{"compound": "orthorhombic Ir1 Si1 Ti1", "space_group": "Pnma, #62", "system": "r2SCAN structure, axes b < a < c", "method": "r²SCAN + SOC", "⟨v_F⟩ [×10⁵ m/s]": 2.13}